Simulation summary

RuAl [Pm-3m], Zr on Al's site at the top of the slip by [001] on (110) | RPBE on r2SCAN geometries (remark: not checked against measurements; the reference site may not be converged; the straight path's top, though a path that relaxes sideways is lower) | segregation energy (on the site nearest the fault plane, negative if bound) 0.190 eV | segregation energy (on the lowest site near the fault, negative if bound) -0.004 eV